Computed values

NiAuCo₂In₂ intermetallic (P3m1); WC; net moment 0.30 μB per atom
MnZn intermetallic (Pm3̄m), (110) biaxial strain, ε∥ = +2%, ε⊥ = 0; r2SCAN; net moment 1.94 μB per atom
manganese iron boride MnFeB₈ (P2/m); PBE; net moment 0.05 μB per atom
beta-Mn2V2O7 (C2/m), +3% biaxial strain in the (100) plane, other dimensions held; r2SCAN; net moment 0.91 μB per atom